First-principles data

r²SCAN gives a (130) slab of NiW3B3 [Cmcm] (2 B termination above W2B) a B surface-atom displacement along the outward normal, referenced to the slab center of -0.02 Å.
r2SCAN with HSE06 band edges gives C at the O position in Sc2Se3O10 [P2_1/c] (site 4e at 0.27 0.72 0.88) a zero-phonon energy for electron capture at a centre of charge -1 of 1.79 eV, a reorganisation energy λ for electron capture by a centre of charge -1 of 0.68 eV, a mean energy of the phonons coupled to electron capture by a center of charge -1 of 71 meV, a lower bound on the HR factor for electron capture at charge -1 of 9.6, a classical barrier for electron capture by multiphonon emission at a center of charge -1 of 0.45 eV and an emission peak energy for radiative electron capture in charge state -1 of 1.11 eV.
r²SCAN gives a (100) slab of B-type Dy2O3 (DyO termination above O, from the bulk band edges) (remark: 4f levels left out) an E_vac − E_CBM of 0.15 eV.
r²SCAN predicts that fcc Cu has a smallest copper–copper separation d_min of 2.53 Å.
r²SCAN predicts that a (001) slab of MnSiON [Pca2_1] (O termination above MnN and, on the other side, Si termination above MnN) has a mean direction-averaged surface stress (tensile positive) of 1.8 N/m.
DD-RSH-CAM gives Mg on Na's site in RbNaZn2P2 [P-3m1] (remark: further charges may be stable) a transition level ε(0/+) measured from the VBM of 1.80 eV and a transition level ε(0/+) measured down from the CBM of 0.02 eV.
r²SCAN gives a (100) slab of η-Cu2Ti4O (half a layer of Ti2O2 termination above 2 Cu) a site-projected magnetic moment of the outermost Ti atoms of 1.13 μ_B.
r²SCAN predicts that an isolated Si solute atom in D03 CoFe3 (remark: it replaces Co) has a solution energy at the solubility limit of -0.07 eV, a volume change ΔV of -0.4 Å³ per solute atom and an impurity moment μ_imp of -0.1 μ_B.
r²SCAN predicts that the (010) surface of La3InO6 [Cmc21] (ending in 2 O over O and 3 La, from the bulk band edges) has an ionization energy of 6.14 eV.
r2SCAN with HSE06 band edges gives S vacancy in SrCuScS3 [Cmcm] (site 8f at 0 0.37 0.56) (remark: further charges may be stable) an unpaired electron number in the q = +2 state of 0.00, an unpaired electron number in the q = +1 state of 1 and an unpaired electron number in the q = 0 state of 0.00.
r2SCAN with HSE06 band edges gives Cr at the Cu position in Cu2SrGeS4 [P3_221] an unpaired electron number in the q = +1 state of 4 and an unpaired electron number in the q = 0 state of 5.
r2SCAN+U+rVV10 gives MnNaCl4 [C2/c] a bulk layer spacing d of 5.64 Å and a shortest interlayer contact of 3.49 Å.
r2SCAN+rVV10 gives the (112) surface of Ag2ZnGeTe4 [I-4] (ending in half a plane of Te over 2 Te and Ag2ZnGe, from the bulk band edges) an ionization energy of 5.28 eV.
r²SCAN gives a (110) slab of SnAg3 [Fm-3m] (SnAg3 termination above SnAg3) a scalar surface stress ½ Tr f (positive if tensile) of 1.9 N/m.
RPA+ on r2SCAN's orbitals predicts that interstitial C diffusion in ZnTe (zinc-blende, q = -2) (remark: this method missed its lab check) has a ΔEm for three-dimensional migration of 1.02 eV.
HSE06 gives Zr on Bi's site in Bi2Te3 [C2/m] (site 4i at 0.23 0 0.69) a transition level ε(0/+) measured from the VBM of 0.54 eV and a transition level ε(0/+) measured down from the CBM of 0.00 eV.
r²SCAN gives an isolated Sn solute atom in L12 GaFe3 (remark: it replaces Ga; with a chemical potential of -0.46 eV for the replaced atom) a solution enthalpy referenced to the pure solute element of 0.63 eV.
r2SCAN with HSE06 band edges gives S at the As position in RhSbAs [P2_1/c] (remark: further charges may be stable) a transition level ε(0/+) measured from the VBM of 0.58 eV and a transition level ε(0/+) measured down from the CBM of 0.01 eV.
r2SCAN with HSE06 band edges predicts that N at the O position in KNd(SO4)2·H2O [P2_1/c] (site 4e at 0.3 0.54 0.53, in the growth that favours it most) has a formation energy (EF = Eg/2) of 3.13 eV.
HSE06 predicts that a Ge-site vacancy in rutile GeO2 (remark: the host may rearrange around v_Ge(-1); v_Ge can rearrange into a lower defect) has a transition level ε(2-/-) measured from the VBM of 1.76 eV and a transition level ε(2-/-) measured down from the CBM of 1.98 eV.
r²SCAN predicts that a (110) slab of Zr4N [Cmce] (2 Zr termination above N) has a surface energy of 2.36 J m-2.
r2SCAN with HSE06 band edges gives the N self-interstitial in Hf2ON2 [P1] (remark: further charges may be stable) a zero-phonon line for hole capture in charge state -1 of 1.61 eV and a relaxation energy E_rel (hole capture, initial charge -1) of 1.04 eV.
r2SCAN with HSE06 band edges predicts that Al on B's site in MgB4 [Pnma] (site 4c at 0.05 0.25 0.65, in the growth that favours it most) has a formation energy at the VBM for charge state 0 of 2.76 eV.
r2SCAN+rVV10 with HSE06 band edges gives Mn at the Mo position in bulk Janus 2H-MoSeS a transition level ε(0/+) measured from the VBM of 0.06 eV, a transition level ε(0/+) measured down from the CBM of 1.31 eV, a transition level ε(-/0) measured from the VBM of 0.87 eV, a transition level ε(-/0) measured down from the CBM of 0.49 eV, a transition level ε(2-/-) measured from the VBM of 1.30 eV and a transition level ε(2-/-) measured down from the CBM of 0.07 eV.